Simulation summary

Fe6SiB2 [Immm], (101) surface by r²SCAN => surface energy 2.43 J/m2
wurtz-stannite AgCd$_{2}$GaS$_{4}$ by r²SCAN => lattice thermal conductivity in its best direction at 300 K by the Boltzmann equation in r2SCAN 2.06 W/(m K), mean lattice thermal conductivity with one isotope of each element at 300 K by the Boltzmann equation in r2SCAN 2.00 W/(m K), share of the heat-carrying phonons' scattering that is by four-phonon collisions at 300 K by the Boltzmann equation in r2SCAN 23.4 %, free path beyond which half of the heat is carried at 300 K by the Boltzmann equation in r2SCAN 89.7 nm, lattice thermal conductivity along a at 300 K by the Boltzmann equation in r2SCAN 2.05 W/(m K), lattice thermal conductivity along b at 300 K by the Boltzmann equation in r2SCAN 1.85 W/(m K)
Sc$_{3}$AgGa$_{2}$ [No. 164] by r²SCAN => energy of formation -0.54 eV/atom
BaGa$_{2}$SiSe$_{6}$ [No. 1] by HSE => lattice thermal conductivity along a at 300 K by the Boltzmann equation in HSE06 0.57 W/(m K), lattice thermal conductivity along b at 300 K by the Boltzmann equation in HSE06 0.60 W/(m K), lattice thermal conductivity along c at 300 K by the Boltzmann equation in HSE06 0.56 W/(m K), free path beyond which half of the heat is carried at 300 K by the Boltzmann equation in HSE06 11.4 nm, mean lattice thermal conductivity with one isotope of each element at 300 K by the Boltzmann equation in HSE06 0.60 W/(m K), share of the heat-carrying phonons' scattering that is by four-phonon collisions at 300 K by the Boltzmann equation in HSE06 15.1 %